When the (100) surface of Ta2Mo (C2/m) (16.0 Å film) is calculated with N12 (remark: doubtful: it includes the strain energy of another functional's geometry), the surface formation energy is 3.31 J m⁻².

We ran hybrid DFT (HSE06) on the (110) tetragonal Ta$_4$WRu surface (P4/mmm, tetragonal) (6.8 Å film) and found that its calculated VBM–CBM gap is 0.00 eV.

We ran DFT-PBEsol on hexagonal TiVC$_2$ (P6$_3$/mmc, hexagonal) (remark: without LO-TO splitting) and found that its highest phonon wavenumber at q = 0 (without LO–TO splitting) is 677 cm^-1.

When a Br-for-O substitution (Br$_{O}$) in delafossite silver aluminium oxide (R-3m, rhombohedral) (1 in 14) is calculated with DFT (r2SCAN) (remark: doubtful), the ΔE$_{sub}$ is 5.33 eV.

When a neutral Ni-on-Cu antisite defect (Ni$_{Cu}$) in tetragonal NiAgCu$_2$ (P4/mmm, tetragonal) (32-atom cell, from the pure elements) is calculated with DFT (r2SCAN), the defect formation enthalpy ΔH$_f$ is 0.32 eV.

We ran hybrid DFT (HSE06) on Ca substituting for Mg in Mg2VO4 (Fd-3m) (1 in 8) and found that its D(E) averaged from about 0.4 eV below to about 0.4 eV above E$_F$ is 0.000 states/eV per atom, its net μ$_{spin}$ per cell is 4 μ_B and its highest spin magnetic moment among all atomic sites is 0.808 μ_B.

We ran DFT (r2SCAN) on Si substituting for Ga in GaBAs2 (I-42d) (1 in 16) and found that its a-axis length is 5.283 angstrom, its unit-cell edge length c is 10.13 angstrom, its average distance from the dopant site to its 4 nearest neighbors is 2.401 angstrom and its relative change in volume per atom is -0.320 %.

When a (100) film of SrZn$_2$As$_2$ (about 8 Å thick (on the ordered crystal's own axes), with P for the outermost As) is calculated with hybrid DFT (HSE06), the ionization potential (IP) is 3.79 eV.

We ran DFT (r2SCAN) on the (110) surface of Cr3Rh7 (C2/m) (14.4 Å film) (remark: not the ground state; doubtful: a reported test of magnetic order or of stability may not show what is said of it) and found that its net spin moment is 0.60 μB per atom.

We ran hybrid DFT (HSE06) on the (100) tetragonal KHBr$_2$ surface (I4/mcm, tetragonal) (14.5 Å film) and found that its conduction band minimum below the vacuum level is 1.85 eV.

When a Bi-for-Zn substitution (Bi$_{Zn}$) (site 2 of 3) in monoclinic Zn$_3$Mo$_2$O$_9$ (P2$_1$/m, monoclinic) (1 in 6) is calculated with SOGGA11, the net μ$_{spin}$ per cell is 1 μ_B.

When tetragonal Ti$_4$NiPt (P4/mmm, tetragonal) is calculated with DFT (r2SCAN), the a-axis length is 3.075 angstrom, the unit-cell edge length c is 9.645 angstrom, the ρ is 8.109 g/cm³, the ⟨d$_{NN}$⟩ is 2.671 angstrom and the mean separation ⟨d⟩ between platinum and its 8 closest neighbors is 2.715 angstrom.

When the (001) monoclinic Ru$_2$Si surface (C2/m, monoclinic) (5.4 Å film) is calculated with DFT (r2SCAN), the ⟨d$_{NN}$⟩ is 2.368 angstrom, the separation of the film's two opposite outermost atomic planes is 3.603 angstrom and the shortest interatomic distance is 2.327 angstrom.

We ran DFT-PBEsol on the (11-20) surface of Co2NiCu (P3m1) (6.2 Å film) and found that its surface formation energy is 2.66 J m⁻².

We ran DFT-PBEsol on triclinic Ir$_3$Pt$_2$Pd (P-1, triclinic) and found that its D(E) averaged from about 0.4 eV below to about 0.4 eV above E$_F$ is 1.236 states/eV per atom.

When a sheet of rhombohedral InTe (indium(II) telluride) (R-3m, rhombohedral) (3 layers) is calculated with rVV10, the m$_e$* is 0.10 m_0.

When CdHg5S3Se3 (Cm) is calculated with B3LYP (remark: doubtful: it includes the strain energy of another functional's geometry), the energy relative to the composition-weighted average of Hg$_2$SSe and Cd$_2$SSe in their R3m forms is 8.378 meV/atom.

When the (100) tetragonal Ba$_3$Sn$_2$ surface (P4$_3$2$_1$2, tetragonal) (6.5 Å film) is calculated with DFT (r2SCAN), the ⟨d$_{NN}$⟩ is 3.232 angstrom, the separation of the film's two opposite outermost atomic planes is 5.884 angstrom and the shortest interatomic distance is 2.912 angstrom.

We ran DFT-PBEsol on a Co-for-Fe substitution (Co$_{Fe}$) (site 4 of 5) in rhombohedral MnFe$_5$Ni (R3m, rhombohedral) (5% Co) (remark: doubtful) and found that its D(E) averaged from about 0.4 eV below to about 0.4 eV above E$_F$ is 1.424 states/eV per atom, its spin polarization near E$_F$ is 1.99 %, its net μ$_{spin}$ per cell is 22.67 μ_B and its highest spin magnetic moment among all atomic sites is 1.873 μ_B.

We ran DFT-PBEsol on a (110) film of Ta$_3$Nb$_4$Rh (about 9 Å thick) and found that its E$_{vac}$ − E$_F$ is 4.62 eV.

When a neutral Ti interstitial in TiNb2WC2 (Pm) (24-atom cell) is calculated with hybrid DFT (HSE06), the D(E) averaged from about 0.4 eV below to about 0.4 eV above E$_F$ is 0.336 states/eV per atom.

When tetragonal Fe$_8$Ir (I4/mmm, tetragonal) is calculated with N12 (remark: doubtful: it includes the strain energy of another functional's geometry), the formation enthalpy is 0.02 eV atom⁻¹.

When monoclinic Be$_2$Si$_2$AsP$_3$ (Pm, monoclinic) is calculated with SOGGA11, the G$_H$ is 56.65 GPa, the VRH Young's modulus is 141.8 GPa, the maximum phonon frequency at Γ (simulation cell) is 606.4 cm^-1, the energy relative to the composition-weighted average of BeSiP$_2$ and BeSiAs$_2$ in their Pmn21 forms is 4.460 meV/atom, the ν (Hill average) is 0.251 and the polycrystalline longitudinal elastic wave velocity v$_l$ is 7.605 km/s.

We ran DFT (r2SCAN) on triclinic Fe$_2$Si$_7$GeAs$_3$P$_5$ (P1, triclinic) and found that its ρ is 4.180 g/cm³, its ⟨d$_{NN}$⟩ is 2.279 angstrom, its a-axis length is 6.134 angstrom, its length of lattice vector b is 6.334 angstrom, its unit-cell edge length c is 8.687 angstrom and its mean separation ⟨d⟩ between silicon and its 4 closest neighbors is 2.322 angstrom.